{"compound": "PtSi", "system": "(101) slab, approximately 8 Å thick, with Ni on the outermost Pt sites", "method": "BEEF-vdW", "near-Fermi-level density of states (DOS, window half-width ≈ 0.2 eV) [states/eV per atom]": 0.308}
{"compound": "Pt6Cu5Al", "space_group": "Cmmm", "system": "(010) surface, 17.6 Å film", "method": "r²SCAN", "near-Fermi-level density of states (DOS, window half-width ≈ 0.2 eV) [states/eV per atom]": 0.485}
{"compound": "PdNiCuIn2", "space_group": "P3m1", "method": "r²SCAN", "near-Fermi-level density of states (DOS, window half-width ≈ 0.2 eV) [states/eV per atom]": 0.521}
{"compound": "Pd2AuCu3(1 1 0) surface", "space_group": "P4/mmm", "system": "film thickness 4.3 Å", "method": "r²SCAN+rVV10", "near-Fermi-level density of states (DOS, window half-width ≈ 0.2 eV) [states/eV per atom]": 0.394}
{"compound": "WMoGe2Si2(0 1 0) surface", "space_group": "Amm2", "system": "film thickness 9.2 Å", "method": "DFT-LDA", "remark": "doubtful", "near-Fermi-level density of states (DOS, window half-width ≈ 0.2 eV) [states/eV per atom]": 0.489}
{"compound": "SrPd2In(10-10) surface", "space_group": "P6_3/mmc", "system": "film thickness 7.9 Å", "method": "HSE", "remark": "doubtful", "near-Fermi-level density of states (DOS, window half-width ≈ 0.2 eV) [states/eV per atom]": 0.431}
{"compound": "HfPtPd2", "space_group": "I4/mmm", "method": "r²SCAN", "near-Fermi-level density of states (DOS, window half-width ≈ 0.2 eV) [states/eV per atom]": 0.355, "mean Fermi speed [10⁵ m/s]": 5.194}
{"compound": "CoCu2Al3", "space_group": "P3m1", "method": "vdW-DF-cx", "near-Fermi-level density of states (DOS, window half-width ≈ 0.2 eV) [states/eV per atom]": 0.493, "near-EF spin polarization [%]": -6.92, "maximum site-projected spin moment [μ_B]": 0.505}
{"compound": "Ta2Nb5", "system": "(0001) slab, approximately 13 Å thick, {111} in cubic notation, with vanadium replacing the outermost tantalum", "method": "HSE", "remark": "doubtful: the result may owe much to the strain of another method's geometry", "near-Fermi-level density of states (DOS, window half-width ≈ 0.2 eV) [states/eV per atom]": 0.876, "near-EF spin polarization [%]": 5.32, "maximum site-projected spin moment [μ_B]": 2.114}
{"compound": "Mn3Ni(0001) surface", "space_group": "P6_3/mmc", "system": "film thickness 3.9 Å", "method": "GGA-PBEsol", "near-Fermi-level density of states (DOS, window half-width ≈ 0.2 eV) [states/eV per atom]": 1.669}
{"compound": "YNi2Ga(11-20) surface", "space_group": "P6_3/mmc", "system": "film thickness 10.2 Å", "method": "GAM", "near-Fermi-level density of states (DOS, window half-width ≈ 0.2 eV) [states/eV per atom]": 0.699}
{"compound": "HfPtSi(0 1 0) surface", "space_group": "P2_1/m", "system": "film thickness 7.8 Å", "method": "HSE", "near-Fermi-level density of states (DOS, window half-width ≈ 0.2 eV) [states/eV per atom]": 0.413}